{"formula": "4H-silicon carbide", "case": "Sc_Si-Sc_Si pair, both on k sites of Si, spin moment 1 μB in charge state -1 and 0 μB in charge state -2", "xc": "DFT-HSE06", "remark": "the pair isn't bound at some charges; from an extrapolated curve; such barriers missed their lab check, and real ones can be far lower", "Eb,p (classical, CC diagram, q = -2 before capture) [eV]": 0.34}
{"formula": "zinc-blende ZnSe", "case": "Se_Zn, total magnetic moment 1 μB for q = +1 and 0 μB for q = 0", "xc": "DD-r2SCAN", "remark": "from an extrapolated curve; such barriers missed their lab check, and real ones can be far lower", "classical thermal barrier for electron capture from the 1D configuration-coordinate model, starting charge state +1 [eV]": 0.77}
{"formula": "A-type lanthanum(III) oxide", "case": "Bi_La, total magnetic moment 1 μB for q = +1 and 0 μB for q = 0", "xc": "DD-r2SCAN", "remark": "one charge is never the lowest (negative U); the host also self-traps holes; from an extrapolated curve; such barriers missed their lab check, and real ones can be far lower", "Eb,p (classical, CC diagram, q = 0 before capture) [eV]": 0.08}
{"formula": "monoclinic gallia", "case": "Oᵢ, total magnetic moment 1 μB for q = +1 and 0 μB for q = 0", "xc": "HISS", "remark": "such barriers missed their lab check, and real ones can be far lower", "classical thermal barrier for electron capture from the 1D configuration-coordinate model, starting charge state +1 [eV]": 0.37, "ΔEb for e⁻ capture (Marcus), initial charge state +1 [eV]": 0.36}
{"formula": "wurtzite zinc(II) oxide", "sg": "P6₃mc, no. 186", "case": "Ag_Zn-V_O pair, total magnetic moment 0 μB for q = +1 and 1 μB for q = 0", "xc": "HISS", "remark": "one charge is never the lowest (negative U); from an extrapolated curve; such barriers missed their lab check, and real ones can be far lower", "classical thermal barrier for electron capture from the 1D configuration-coordinate model, starting charge state +1 [eV]": 0.01, "ΔEb for e⁻ capture (Marcus), initial charge state +1 [eV]": 0.01, "Marcus barrier for hole capture in charge state 0 [eV]": 0.27}
{"formula": "rutile stannic oxide", "sg": "P4₂/mnm, no. 136", "case": "vanadium dopant on a Sn site, total magnetic moment 1 μB for q = 0 and 2 μB for q = -1", "xc": "DD-r2SCAN", "remark": "such barriers missed their lab check, and real ones can be far lower", "classical thermal barrier for electron capture from the 1D configuration-coordinate model, starting charge state 0 [eV]": 0.00, "ΔEb for e⁻ capture (Marcus), initial charge state 0 [eV]": 0.00, "Eb,p (classical, CC diagram, q = -1 before capture) [eV]": 1.22, "Marcus barrier for hole capture in charge state -1 [eV]": 1.14}
{"formula": "periclase (magnesia)", "case": "Cu_Mg, total magnetic moment 1 μB for q = 0 and 0 μB for q = -1", "xc": "DD-r2SCAN", "remark": "such barriers missed their lab check, and real ones can be far lower", "classical thermal barrier for electron capture from the 1D configuration-coordinate model, starting charge state 0 [eV]": 0.62, "ΔEb for e⁻ capture (Marcus), initial charge state 0 [eV]": 0.60, "Marcus barrier for hole capture in charge state -1 [eV]": 2.34}
{"formula": "α-aluminium oxide", "case": "As_Al, total magnetic moment 0 μB for q = +2 and 1 μB for q = +1", "xc": "DD-r2SCAN", "remark": "one charge is never the lowest (negative U); from an extrapolated curve; such barriers missed their lab check, and real ones can be far lower", "classical thermal barrier for electron capture from the 1D configuration-coordinate model, starting charge state +2 [eV]": 0.89}
{"formula": "wurtzite gallium(III) nitride", "sg": "P6₃mc, no. 186", "case": "Mn_Ga-V_N pair, total magnetic moment 3 μB for q = +2 and 4 μB for q = +1", "xc": "HISS", "remark": "a lower electronic state was found; from an extrapolated curve; such barriers missed their lab check, and real ones can be far lower", "classical thermal barrier for electron capture from the 1D configuration-coordinate model, starting charge state +2 [eV]": 1.79}
{"formula": "beta-silicon nitride", "sg": "P6₃/m, no. 176", "case": "Hf_Si-V_N pair, on N bonded to 3 Si at 1.74 Å on average, magnetization 0 μB per cell at charge -1 and 1 μB per cell at charge -2, not the lowest-energy form at charge -1", "xc": "DD-r2SCAN", "remark": "such barriers missed their lab check, and real ones can be far lower", "classical thermal barrier for electron capture from the 1D configuration-coordinate model, starting charge state -1 [eV]": 0.52, "ΔEb for e⁻ capture (Marcus), initial charge state -1 [eV]": 0.47}
{"formula": "IGZO", "sg": "P2/m, no. 10", "case": "Al_Zn-V_In pair, ordered cation arrangement, at the In site with 6 O nearest neighbours, mean distance 2.19 Å, net magnetization 1 μB in charge state -1 and 0 μB in charge state -2", "xc": "DFT-HSE06", "remark": "such barriers missed their lab check, and real ones can be far lower", "classical thermal barrier for electron capture from the 1D configuration-coordinate model, starting charge state -1 [eV]": 0.05}
{"formula": "sphalerite (zinc(II) sulfide)", "case": "Hᵢ, total magnetic moment 0 μB for q = +1 and 1 μB for q = 0", "xc": "HISS", "remark": "a lower electronic state was found; one charge is never the lowest (negative U); one vibration describes it poorly; such barriers missed their lab check, and real ones can be far lower", "Eb,p (classical, CC diagram, q = 0 before capture) [eV]": 0.14}